* orthorhombic CdMg₂ZnO₄ (Amm2, orthorhombic), +2.4% biaxial strain in the (001) plane: DFT-PBEsol longest center-to-vertex distance in the Zn coordination polyhedron 2.054 Å, strain along the (001) plane normal -2.438 %